{"compound": "OH-terminated α-cristobalite SiO2(101), 4.9 single SiOH/nm²", "system": "reaction O-H* + FeCp2 → O-Fe(C5H5)* + CpH (first ligand exchange), surface cell area 1.63 nm²", "method": "transition-state theory on ωB97M-V//r2SCAN+rVV10", "remark": "r2SCAN+rVV10 missed its lab check on barriers; a higher saddle may lie on the way; a spin crossing wasn't calculated; a structure isn't fully relaxed; its electronic state is in doubt; the path was followed in a higher electronic state", "log10 of the rate constant of crossing the barrier in s⁻¹ (from the adsorbed state, 100 °C)": -13.0, "log10 of the rate constant of crossing the barrier in s⁻¹ (from the adsorbed state, 200 °C)": -7.4, "log10 of the rate constant of crossing the barrier in s⁻¹ (from the adsorbed state, 300 °C)": -3.8, "log10 of the rate constant of crossing the barrier in s⁻¹ (from the adsorbed state, 400 °C)": -1.3}
{"compound": "β-Si3N4(0001) (NH2: 6.0/nm², NH: 6.0/nm²)", "system": "reaction N-H* + GeMe4 → N-GeMe3* + CH4 (first ligand exchange), 1.50 nm² surface cell", "method": "transition-state theory on HSE06-D3(BJ)//r2SCAN+rVV10", "remark": "r2SCAN+rVV10 missed its lab check on barriers", "log10 of the rate constant of crossing the barrier in s⁻¹ (from the adsorbed state, 100 °C)": -20.0, "log10 of the rate constant of crossing the barrier in s⁻¹ (from the adsorbed state, 200 °C)": -13.2, "log10 of the rate constant of crossing the barrier in s⁻¹ (from the adsorbed state, 300 °C)": -8.8, "log10 of the rate constant of crossing the barrier in s⁻¹ (from the adsorbed state, 400 °C)": -5.7}
{"compound": "Ge(111), with one H on each top Ge atom", "system": "etch step (*Ge)SiHF2 + HF(g) + H2O(g) → *GeH + H2O(g) + SiHF3(g) (HF breaking the last Si-Ge back bond, with H2O as the proton's relay), 1.25 nm² cell", "method": "transition-state theory on HSE06-D3(BJ)//r2SCAN+rVV10", "remark": "r2SCAN+rVV10 missed its lab check on barriers; a lower path may exist; other bonds change too", "log10 of the rate constant of crossing the barrier in s⁻¹ (from the adsorbed state, 25 °C)": -6.1, "log10 of the rate constant of crossing the barrier in s⁻¹ (from the adsorbed state, 250 °C)": 1.3, "log10 of the rate constant of crossing the barrier in s⁻¹ (from the adsorbed state, 600 °C)": 5.2}